compound  case  method  r(Hf-Cl) at the TS, bond formed [Å]  r(O-H) at the TS, bond formed [Å]  r(Cl-H) at the TS, bond broken [Å]  O-Hf distance at the transition state, a bond that the reaction breaks, shorter of two [Å]  r‡(O-Hf), longer of two cleaved bonds [Å]  lower bound on the barrier's imaginary frequency along the reaction coordinate at the transition state [cm-1]
hydroxyl-terminated m-HfO$_2$(-111) with 2.3 terminal and 2.3 bridging OH groups per nm²  etch step *Hf + *OH + HCl(g) → *Hf-Cl + H2O(g) (HCl turning OH into H2O), in-plane supercell area: 1.31 nm2  r2SCAN+rVV10  2.96  1.35  1.49  2.22  2.33  393